Calculated properties

[HISS] Ru3Ta2Hf (P4/mmm), on the lattice of HfZr2Ru3: density of states within about 0.2 eV of the Fermi level = 0.829 states/eV per atom
[PET-OMAD-S (machine-learned potential)] V3HfP2 (I4mm): lowest optical phonon at the zone centre (negative if imaginary) = 126.1 cm⁻¹
[GGA-PBEsol] Ga2S2Te (Cc), +1.5% uniaxial strain along [100] (remark: without LO-TO splitting): top optical phonon = 375 cm⁻¹
[GGA-PBEsol] LaCN2Br (P21/m), on the lattice of LaCN2Cl: lowest optical phonon at the zone centre (negative if imaginary) = 81.24 cm⁻¹, mean electronic relative permittivity = 5.451, long-wavelength refractive index (mean over directions) = 2.335
[SG4] PdRhSc2 (Fm-3m) (remark: without LO-TO splitting): top optical phonon = 261 cm⁻¹
[PBEsol0] K2NiF4-type SnBa2O4: calculated band gap = 5.35 eV
[SevenNet-l3i5 (machine-learned potential)] Zn2GeTe4 (I-4): energy of formation = -0.30 eV per atom
[PBEsol0] CuAlBr4 (I-4): elastic constant C33 = 21.37 GPa, elastic constant C44 = 11.28 GPa, Poisson's ratio (Hill average) = 0.197, longitudinal speed of sound in a polycrystal = 2.151 km/s, transverse speed of sound in a polycrystal = 1.322 km/s, elastic Debye temperature = 141.3 K
[r2SCAN+D4] Ga2SeS (P3m1), +1% uniaxial strain along [1-100]: volume = 23.2 Å³ per atom
[GGA-PBEsol] RhSi2 (Fm-3m): energy of formation = -0.57 eV per atom
[HSE06] ordered In0.25Al0.5Ga0.25As0.25Sb0.75 (Pm): calculated band gap = 0.77 eV
[r²SCAN] MoGeAs (P4/nmm): volume = 16.2 Å³ per atom